First-principles data

* amorphous SiO2 with 4.1 OH per nm², MoO2Cl2 adsorbed on a full inhibitor layer of butyltrihydroxysilane (bound by Si(nBu)(OH)3 + H* → SiC4H11O2* + H2O; 2.8 per nm²), less one molecule per cell,, 1.45 nm² cell: transition-state theory on HSE06-D3(BJ)//r2SCAN+rVV10 (remark: not checked against measurements; one patch of a glass that a learned potential made; the slab has a lower form; with estimated vibrations) Arrhenius activation energy for molecular desorption (400 °C) 1.05 eV, log10 of the rate constant for non-dissociative desorption in s⁻¹ at 250 °C 8.3, log10 of the rate constant for non-dissociative desorption in s⁻¹ at 400 °C 10.6, log10 of the rate constant for non-dissociative desorption in s⁻¹ at 550 °C 12.0
* Ru(0001) with a (2×2) overlayer of 0.25 ML O in hcp hollow sites, reaction MoO2Cl2 → MoO2Cl* + Cl*, surface cell area 1.01 nm²: optB88-vdW//r2SCAN+rVV10 (remark: not checked against measurements) annealed-surface reaction energy, separated reactants to adsorbed products -2.61 eV
* vacuum-separated ZrO₂ (100) slab containing 6 cation planes and constructed from the non-centrosymmetric orthorhombic structure (space group Pca2_1), polarization along c, NH₃ adsorbed on both sides, 2 per side per 26 Å² surface cell: r2SCAN+rVV10 (remark: not checked against measurements) cation layer 1 effective coordination number (layers numbered from the surface, mean of top and bottom) 5.4, cation layer 2 effective coordination number (layers numbered from the surface, mean of top and bottom) 6.1, cation layer 3 effective coordination number (layers numbered from the surface, mean of top and bottom) 6.5
* gaseous Si(CF3)4⁺, doublet, cation of: tetrakis(trifluoromethyl)silane: ωB97X-D3(BJ) (remark: the ion is at best metastable) smallest silicon–carbon internuclear separation (central atom to ligand) 1.937 Å, maximum centre-to-ligand Si–C distance 2.327 Å, smallest C–Si–C valence angle 100 degrees, largest ∠C–Si–C 117 degrees
* adsorbate-free Mo (110) facet, adsorbed product of the step OMe* → O* + CH3* (earlier: OMe is adsorbed alone), adsorption density 0.89 nm⁻²: r2SCAN on r2SCAN+rVV10 geometries (remark: the product may have lower forms) work function (WF) of the surface with the adsorbed species 4.38 eV
* single gas-phase pair of neutral S and I atoms, lowest electronic state found, relative to the separated-atom limit: scalar-relativistic LDA (remark: not checked against measurements) potential energy of interaction with the atoms 1.2 Å apart 68.71 eV, potential energy of interaction with the atoms 1.3 Å apart 45.05 eV, potential energy of interaction with the atoms 1.4 Å apart 28.47 eV, potential energy of interaction with the atoms 1.5 Å apart 17.07 eV, potential energy of interaction with the atoms 1.6 Å apart 9.372 eV, potential energy of interaction with the atoms 1.8 Å apart 0.957 eV
* the reaction Ru(dmbd)(CO)3* → Ru(dmbd)(CO)2* + CO* on Al-terminated RuAl(100), dmbd: 2,3-dimethylbutadiene: r2SCAN+rVV10//rev-vdW-DF2 (remark: this method puts whole depositions too far uphill) ΔE of reaction with adsorbates at infinite separation -1.07 eV
* gaseous styrene: B2GP-PLYP-D3(BJ)//ωB97X-D3(BJ) ionization energy without geometry relaxation 8.49 eV, adiabatic IE 8.31 eV
* TiAl (P4/mmm), Miller indices based on the 4-atom cell: PBEsol on rescaled r2SCAN geometries (remark: not checked against measurements) bulk Sharvin conductance per unit area in the [11̄0] direction at room temperature 0.887 ×10¹⁵ S/m²
* Al (Fm3̄m), B interstitial migration: PBEsol on rescaled r2SCAN geometries (remark: the same calculation in r2SCAN missed its lab check on diffusivities) activation barrier for 3D migration neglecting zero-point vibrational energy 0.89 eV, Em for 3D diffusion (incl. r2SCAN ZPE) 0.86 eV
* AlN(0001) with a mixed 3:1 NH₂:NH₃ termination, one group on every top Al atom, reaction N-H* + Hf(MeCp)2Me(OMe) → N-Hf(MeCp)2(OMe)* + CH4 (Hf(MeCp)2Me(OMe) = methoxo(methyl)bis(methylcyclopentadienyl)hafnium), surface cell area 1.00 nm², p = 10 Pa: transition-state theory on r2SCAN+rVV10 (remark: this method missed its lab check on sticking probabilities; an approximate top, which may be no true saddle; the polar slab has an unscreened field; the saddle may be that of another motion) common logarithm of the net per-site reaction rate in s⁻¹ at 150 °C, competition from other reactions ignored -18.6, common logarithm of the net per-site reaction rate in s⁻¹ at 250 °C, competition from other reactions ignored -15.6, common logarithm of the net per-site reaction rate in s⁻¹ at 350 °C, competition from other reactions ignored -13.5, common logarithm of the net per-site reaction rate in s⁻¹ at 450 °C, competition from other reactions ignored -12.0
* a shorted capacitor of wurtzite AlN (0001) between N-ended NbN(111) electrodes, 8 cation planes thick, rock-salt NbN strained to fit the film, abrupt single-domain model: PBEsol on r2SCAN+rVV10 geometries (remark: the same calculation in r2SCAN+rVV10 missed its lab check; an electrode reconstructed; includes any change in the interface's bonding) change in electron Schottky barrier height on polarization reversal (P away from minus toward the electrode) 0.83 eV
* Mo₃Si film grown by thermal ALD from sequential MoF₅ and SiH₃Cl exposures, in that order, on Si-terminated Mo₃Si(110), doses: 10 Pa for 2 s then 100 Pa for 10 s, with 5 s purges: a mean-field microkinetic model on RPBE//rev-vdW-DF2 (worse than guessing on published processes) (remark: this model missed its lab check; growth from the precursor alone may be false; some by-products' volatility is assumed; saturation is unsure, as dense layers rebuild the surface; no growth of Mo3Si; that may be false, as this functional puts deposition too far uphill) net Mo deposition per ALD cycle at 100 °C 0.14 atoms/nm², net Si deposition per ALD cycle at 100 °C 0.28 atoms/nm²
* adsorbate-free Cu (111) facet, C atom (bonded to 3 H and C; 3.4 Å above the adsorbate-free surface's top heavy atom; one of 2 alike) of intact adsorbed AlEt3, adsorption density 1.14 nm⁻²: PBEsol ΔSCF on r2SCAN+rVV10 geometries (remark: its lab check passed, but had no case like this) C 1s core-level binding energy (CLBE, Fermi-level reference, aligned to one measured peak) 284.10 eV
* vapor-phase ligand metathesis of CuI with AlCl₃ giving CuCl and AlCl₂I: collision-limit rate theory on ωB97M-V//ωB97X-D3(BJ) (remark: not checked against measurements; no saddle was found, and the real rate may be far lower; the pair may be trapped as a complex) log10 rate constant (upper bound, cm3 molecule-1 s-1, 100 °C, high-P limit) -16.7, log10 rate constant (upper bound, cm3 molecule-1 s-1, 200 °C, high-P limit) -15.1, log10 rate constant (upper bound, cm3 molecule-1 s-1, 300 °C, high-P limit) -14.0, log10 rate constant (upper bound, cm3 molecule-1 s-1, 400 °C, high-P limit) -13.2
* SiC (F4̄3m), nitrogen replacing carbon at the intrinsic stacking fault on the (111) plane, in the q = +1 charge state: r2SCAN (VASP) (remark: not checked against measurements; uncertain by about 0.01 eV from the potential step across the fault) dopant segregation energy at the site closest to the fault plane, taken from the side of the polar fault with the lower dopant energy, negative values meaning segregation is favored 0.175 eV, minimum segregation energy over sites near the planar fault, for the side of the polar fault on which the defect has the lower energy, negative if bound to the fault 0.003 eV
* an O vacancy with added 2 H near the interface of amorphous Al2O3 on amorphous InGa3Zn2O8, 0.7 Å into the amorphous Al2O3 from interface 1: HISS (remark: one site in one model; a lower structure may be missing; the passivant doesn't stay bonded at the defect; includes a wider rearrangement of the stack; an unsure charge correction; not checked against measurements) binding energy of 2 H relative to free atoms (positive = bound), with the Fermi level at the valence band maximum of amorphous InGa₃Zn₂O₈ 12.63 eV, energy required to remove 2 H as free atoms, with EF at the mid-gap of amorphous InGa₃Zn₂O₈ 8.82 eV, −ΔE for the capture of 2 free H atoms, EF at the CBM of a-InGa₃Zn₂O₈ 5.01 eV
* eta2-CuAl (C2/m): r2SCAN + Boltzmann transport (remark: this method missed its lab check) electron MFP at 295 K from the ρλ product and phonon-limited resistivity (ρλ/ρ), xx, along a 25.7 nm, electron mean free path at 295 K, as ρλ over the phonon-limited resistivity, yy, along b 27.6 nm, zz electron mean free path at 295 K, as ρλ over the phonon-limited resistivity 24.9 nm, current-weighted electron mean free path at 295 K, xx, along a 27.6 nm, current-weighted electronic mean free path along b (yy) at T = 295 K 28.4 nm, current-weighted mean free path λzz at 295 K 26.7 nm
* gas-phase reaction MoOF4 + Si(NH2)3 → MoF4 + Si(O)(NH2)3, second reactant: a molecular model of a K centre, which is a threefold Si with an unpaired electron; surface modeled: silicon nitride: r2SCAN-D4 on a saddle from the learned potential OrbMol-v2 (remark: not checked against measurements; DFT didn't confirm this saddle) transition-state electronic energy relative to the separated reactants (doublet path, step 2 of 2) 136.5 kJ/mol
* reaction AlCpI* → AlI* + (Cp)* on Al/Sc-terminated Al3Sc(111): harmonic transition-state theory on RPBE//rev-vdW-DF2 log10 kf(200 °C) in s⁻¹ 8.5, log10 kf(300 °C) in s⁻¹ 9.1, log10 kf(400 °C) in s⁻¹ 9.5, log10 of the reverse rate coefficient in s⁻¹ per surface site at 300 °C, for unit coverages of the reacting species 5.0
* SiO₂/Ge(001) interface, model's 51 O atoms bonded to two Si in the amorphous SiO2 in a stack: PBEsol on HSE06 geometries (remark: atoms' shifts narrowly missed their lab check; one small model of the interface) site-averaged O 1s XPS binding energy shift from the mean peak position inside the amorphous SiO₂ (initial-state approximation) -0.01 eV, min ΔEB(O 1s, initial state) relative to the amorphous SiO₂ interior mean -0.36 eV, highest initial-state O 1s binding energy shift with respect to the average inside the a-SiO₂ 0.24 eV
* HCl* → Cl* + H* on Cl-precovered Rh(111) (7.0 Cl atoms/nm²), supercell area of 1.01 nm²: harmonic transition-state theory on optB88-vdW//rev-vdW-DF2 (remark: the same calculation in rev-vdW-DF2 missed its lab check on clean surfaces' barriers; any barrier to entering the layer is left out) log10 of the reactive sticking probability at 300 °C, assuming no blocking by the layer -3.2
* tBuCOOH adsorbed on bare monoclinic WO3(001), coverage 0.92 per nm², intact: r2SCAN+rVV10 Ead (negative values indicate attraction to the surface) -1.57 eV
* an isolated pair of neutral He and Cr atoms, lowest electronic state found, relative to the separate atoms: scalar-relativistic CCSD(T) (remark: not checked against measurements) potential energy of interaction with the atoms 2.2 Å apart 0.282 eV, potential energy of interaction with the atoms 2.4 Å apart 0.191 eV, potential energy of interaction with the atoms 2.6 Å apart 0.127 eV, potential energy of interaction with the atoms 2.8 Å apart 0.082 eV